## polar orthorhombic (Pca21) HfO2 with Y on 6.25% of the cation sites, Gd on 6.25% of the cation sites and compensating vacancies on 3.12% of the O sites, stress-free, one quasi-random Hf28Y2Gd2O62 cell, uniform polarization reversal through the tetragonal structure
r²SCAN+rVV10 results
remark: this method missed its lab check; real films switch at far lower fields
intrinsic coercive field from the path's steepest slope (forward): 9.5 MV/cm
intrinsic coercive field from the path's steepest slope (backward): 2.8 MV/cm

## cation-deficient wurtzite AlN with 2.08% of cation sites vacant to compensate Si on 6.25% of cation sites, -3% biaxially strained (0001) film, disorder represented by a single Al44Si3N48 SQS, concerted polarization flip through the flat-layered hexagonal structure
r²SCAN+rVV10 results
remark: this method missed its lab check; real films switch at far lower fields
intrinsic coercive field from the path's steepest slope (forward): 49.6 MV/cm
intrinsic coercive field from the path's steepest slope (backward): 49.8 MV/cm

## wz-AlN:Mg,Zr with 16.7% Mg and 16.7% Zr as percentages of all cation sites, +1% biaxially strained (0001) film, disorder represented by a single Al32Mg8Zr8N48 SQS, concerted polarization flip through the flat-layered hexagonal structure
DFT-r2SCAN results
remark: the same calculation in r2SCAN+rVV10 missed its lab check; real films switch at far lower fields
intrinsic coercive field from the path's steepest slope (forward): 20.6 MV/cm
intrinsic coercive field from the path's steepest slope (backward): 20.0 MV/cm